Simulation summary

With r2SCAN+U, we obtain for CsScPuBr6 (P312) a site-resolved magnetic moment (Sc) of 0.26 μ_B and a site-resolved magnetic moment (Pu) of 5.31 μ_B.
Calculations on PtAuBi4 (#14) with r2SCAN+rVV10 yield a Pt 5d electron count per atom (filled states) of 9.0, an occupied Pt 5d band center relative to the Fermi level of -3.57 eV, an Au 5d electron count per atom (filled states) of 9.6, an occupied Au 5d band center relative to the Fermi level of -5.11 eV, a Bi 6s electron count per atom (filled states) of 1.9 and an occupied Bi 6s band center relative to the Fermi level of -11.04 eV.
With r2SCAN+rVV10, we obtain for Rb2DyYTe4 (P2/m) a density of states effective mass for electrons of 1.2 m₀, a 300 K effective density of conduction-band states NC of 3.4e+19 cm^-3, an E_CB2 − E_CB1 of 0.01 eV, an effective mass (holes) of 0.53 m₀, a valence-band density-of-states effective mass of 1.1 m₀ and an effective density of states for holes at T = 300 K of 2.8e+19 cm^-3.
With r²SCAN, we obtain for Ba3MgSb2O9 (#164) a heat of formation of -2.5 eV per atom.
With r²SCAN, we obtain for potassium fluotantalate (#62) an average QTAIM atomic volume of K of 19.3 Å³, an average QTAIM atomic volume of Ta of 8.6 Å³ and an average QTAIM atomic volume of F of 15.5 Å³.
With r²SCAN, we obtain for SrY2Ir2 (#139) a reflectance at 450 nm of 41 %, a reflectance at 550 nm of 47 %, a reflectance at 633 nm of 50 % and a reflectance at 650 nm of 50 %.
Calculations on C5H3BrO2 (Pna21) with r2SCAN+rVV10 yield an energy offset between the first and second valence bands of 0.00 eV.
Calculations on calcium yttrium aluminate (#107) with r²SCAN yield a calculated smallest direct band-gap energy Eg,dir of 4.66 eV.
With r²SCAN, we obtain for Ru2Ga (#139) a mean Bader effective charge QB of Ru of -0.16 e and a mean Bader effective charge QB of Ga of 0.33 e.
With r2SCAN + SOC, we obtain for cadmium diiodide (#166) a valence-band spin-splitting energy of 0.00 meV, a spin-splitting coefficient αVB of 0.00 eV Å, a spin splitting of the conduction band of 0.00 meV and a conduction band spin splitting parameter αc of 0.00 eV Å.
With r2SCAN shifted to the HSE06 gap, we obtain for Na2SeF6 (#162) a threshold energy for direct absorption of 1 per micrometer of 5.70 eV, a calculated absorption onset relative to the band gap of 0.00 eV, a threshold energy for direct absorption of 10 per micrometer of 5.97 eV, a direct absorption coefficient at 589 nm of 0.00 per μm and an ideal PCE at 0.5 μm absorber thickness (direct transitions only) of 0.0 %.
With r²SCAN, we obtain for Sc5PTe4 (#166) a mean Bader effective charge QB of Sc of 1.56 e, a mean Bader effective charge QB of P of -2.03 e and a mean Bader effective charge QB of Te of -1.44 e.
With r²SCAN, we obtain for Hf2IrCu (#123) a hyperbolic window width of 0.00 eV and an average interband ε₂ between 800 and 2500 nm of 33.
Calculations on Y3Ni2PdAl3 (#189) with r²SCAN yield a volume-normalised absorption cross-section of a small spherical particle in water over 400–700 nm of 16 μm²/μm³ and a volume-normalised absorption cross-section of a small spherical particle in water over 700–1350 nm of 7.4 μm²/μm³.
With r2SCAN+rVV10, we obtain for KBiIn2Cl6 (#146) an energy offset between the first and second valence bands of 0.15 eV.
With r2SCAN+rVV10 shifted to the HSE06 gap, we obtain for Rb3TlU2Te6 (#12) a calculated absorption onset relative to the band gap of 0.11 eV, a threshold energy for direct absorption of 10 per micrometer of 2.27 eV, a direct absorption coefficient at 589 nm of 8.8 per μm and an ideal PCE at 0.5 μm absorber thickness (direct transitions only) of 29.6 %.